Simulation summary

Within SevenNet-l3i5 (machine-learned potential), a neutral nitrogen-site vacancy (VN) in Al6C3N2 (R-3m, no. 166) (33-atom cell, from the pure elements) is found to have a defect formation enthalpy ΔHf of 4.11 eV.
A neutral molybdenum-site vacancy (VMo) (next to 6 Se) in ordered MoS0.5Se1.5 (P3m1, no. 156) (24-atom cell, from the pure elements) was studied in LDA (remark: doubtful: it includes the strain energy of another functional's geometry), where its defect formation enthalpy ΔHf equals 5.27 eV.
A neutral cobalt-site vacancy (VCo) in Al3Co (P4/mmm, no. 123) (32-atom cell, Co-rich) was studied in PBE, where its defect formation enthalpy ΔHf equals 1.42 eV.
A neutral cobalt-on-iron antisite defect (CoFe) in B2 FeCo (32-atom cell, Fe-rich) was studied in PBEsol (remark: doubtful: it includes the strain energy of another functional's geometry), where its defect formation enthalpy ΔHf equals 0.38 eV.
Within PET-OMat-S (machine-learned potential), a neutral zinc-site vacancy (VZn) in ordered ZnTe0.25Se0.75 (P-43m, no. 215) (32-atom cell, from the pure elements) is found to have a defect formation enthalpy ΔHf of 2.63 eV.
Within PBE, a neutral native silicon interstitial (Si_i) in β-trisilicon tetranitride (28-atom cell, N-rich) is found to have a defect formation enthalpy ΔHf of 8.86 eV.
A neutral cobalt-site vacancy (VCo) in Al3NiCoIr (P4mm, no. 99) (24-atom cell, from the pure elements) was studied in r2SCAN (remark: doubtful: it includes the strain energy of another functional's geometry), where its defect formation enthalpy ΔHf equals 1.35 eV.
Neutral hydrogen in an interstitial position (H_i) in AlGaIn4P6 (Pm, no. 6) (24-atom cell, from the pure elements) was studied in PET-OMat-S (machine-learned potential), where its defect formation enthalpy ΔHf equals 1.08 eV.
A neutral ruthenium-on-tantalum antisite defect (RuTa) in ordered TiTa0.5Nb0.5Ru2 (R-3m, no. 166) (32-atom cell, from the pure elements) was studied in PBEsol, where its defect formation enthalpy ΔHf equals 1.10 eV.
A neutral W vacancy in tetragonal WSi2 (I4/mmm) (27-atom cell, W-rich) was studied in PET-OMat-S (machine-learned potential), where its defect formation enthalpy ΔHf equals 3.44 eV.
Within PBE+D3, a neutral gallium-site vacancy (VGa) (site 3 of 8) in ordered GaSe0.875S0.125 (P1, no. 1) (32-atom cell, from the pure elements) (remark: doubtful: it includes the strain energy of another functional's geometry) is found to have a defect formation enthalpy ΔHf of 2.28 eV.
Within PBE, a neutral zinc-site vacancy (VZn) in ordered Cd0.75Zn0.25S0.25Se0.75 (R3m, no. 160) (32-atom cell, from the pure elements) is found to have a defect formation enthalpy ΔHf of 3.53 eV.